Computed values

1. Co<sub>15</sub>Mn<sub>2</sub>Y<sub>2</sub> (R-3m, rhombohedral): DFT-r2SCAN mean atoms-in-molecules (AIM) basin volume for Y 14.1 Å^3, mean atoms-in-molecules (AIM) basin volume for Mn 11.4 Å^3, mean atoms-in-molecules (AIM) basin volume for Co 12.9 Å^3
2. SnRh<sub>4</sub>As<sub>3</sub> (Imm2, orthorhombic): DFT-r2SCAN mean atoms-in-molecules (AIM) basin volume for Rh 16.3 Å^3, mean atoms-in-molecules (AIM) basin volume for Sn 19.1 Å^3, mean atoms-in-molecules (AIM) basin volume for As 15.8 Å^3
3. Sn<sub>2</sub>Cs<sub>3</sub>Br<sub>4</sub>Cl<sub>3</sub> (Immm, orthorhombic): r2SCAN+rVV10 mean atoms-in-molecules (AIM) basin volume for Cs 41.3 Å^3, mean atoms-in-molecules (AIM) basin volume for Sn 21.3 Å^3, mean atoms-in-molecules (AIM) basin volume for Br 43.2 Å^3, mean atoms-in-molecules (AIM) basin volume for Cl 34.3 Å^3
4. Ni<sub>4</sub>SrO<sub>8</sub> (R-3m, rhombohedral): r2SCAN+U mean atoms-in-molecules (AIM) basin volume for Sr 19.4 Å^3, mean atoms-in-molecules (AIM) basin volume for Ni 7.2 Å^3, mean atoms-in-molecules (AIM) basin volume for O 13.2 Å^3
5. Au<sub>5</sub>Mn (P-62m, hexagonal): DFT-r2SCAN mean atoms-in-molecules (AIM) basin volume for Mn 11.2 Å^3, mean atoms-in-molecules (AIM) basin volume for Au 18.5 Å^3
6. ScY<sub>3</sub>O (Pm-3m, cubic): DFT-r2SCAN mean atoms-in-molecules (AIM) basin volume for Y 25.0 Å^3, mean atoms-in-molecules (AIM) basin volume for Sc 28.5 Å^3, mean atoms-in-molecules (AIM) basin volume for O 13.8 Å^3
7. B2 MnZn (Pm-3m): DFT-r2SCAN mean atoms-in-molecules (AIM) basin volume for Mn 13.2 Å^3, mean atoms-in-molecules (AIM) basin volume for Zn 15.0 Å^3
8. MgHfCoPt (F-43m): DFT-r2SCAN mean atoms-in-molecules (AIM) basin volume for Mg 5.2 Å^3, mean atoms-in-molecules (AIM) basin volume for Hf 13.3 Å^3, mean atoms-in-molecules (AIM) basin volume for Co 17.5 Å^3, mean atoms-in-molecules (AIM) basin volume for Pt 27.8 Å^3
9. PdK<sub>2</sub>C<sub>2</sub> (P-3m1, trigonal): DFT-r2SCAN mean atoms-in-molecules (AIM) basin volume for K 23.4 Å^3, mean atoms-in-molecules (AIM) basin volume for Pd 35.3 Å^3, mean atoms-in-molecules (AIM) basin volume for C 18.3 Å^3
10. KC4O3SF9 (P-1): r2SCAN+rVV10 mean atoms-in-molecules (AIM) basin volume for K 19.0 Å^3, mean atoms-in-molecules (AIM) basin volume for C 3.8 Å^3, mean atoms-in-molecules (AIM) basin volume for O 16.3 Å^3, mean atoms-in-molecules (AIM) basin volume for S 4.8 Å^3, mean atoms-in-molecules (AIM) basin volume for F 14.4 Å^3
11. Hf2TiN3 (Immm): DFT-r2SCAN mean atoms-in-molecules (AIM) basin volume for Hf 10.6 Å^3, mean atoms-in-molecules (AIM) basin volume for Ti 8.8 Å^3, mean atoms-in-molecules (AIM) basin volume for N 12.1 Å^3
12. Sm2O3 (Ia-3): DFT-r2SCAN mean atoms-in-molecules (AIM) basin volume for Sm 16.3 Å^3, mean atoms-in-molecules (AIM) basin volume for O 16.3 Å^3
13. In<sub>5</sub>YSr<sub>4</sub> (P4/mmm, tetragonal): DFT-r2SCAN mean atoms-in-molecules (AIM) basin volume for Sr 21.7 Å^3, mean atoms-in-molecules (AIM) basin volume for Y 19.2 Å^3, mean atoms-in-molecules (AIM) basin volume for In 42.5 Å^3
14. C<sub>3</sub>H<sub>5</sub>N<sub>5</sub> (P2<sub>1</sub>/c, monoclinic): r2SCAN+rVV10 mean atoms-in-molecules (AIM) basin volume for C 5.4 Å^3, mean atoms-in-molecules (AIM) basin volume for H 3.4 Å^3, mean atoms-in-molecules (AIM) basin volume for N 15.3 Å^3
15. YMnO3 (P21/m): r2SCAN+U mean atoms-in-molecules (AIM) basin volume for Y 12.2 Å^3, mean atoms-in-molecules (AIM) basin volume for Mn 9.9 Å^3, mean atoms-in-molecules (AIM) basin volume for O 13.8 Å^3
16. CdInO<sub>5</sub>As (C2/c, monoclinic): DFT-r2SCAN mean atoms-in-molecules (AIM) basin volume for Cd 15.7 Å^3, mean atoms-in-molecules (AIM) basin volume for In 11.6 Å^3, mean atoms-in-molecules (AIM) basin volume for As 7.8 Å^3, mean atoms-in-molecules (AIM) basin volume for O 14.4 Å^3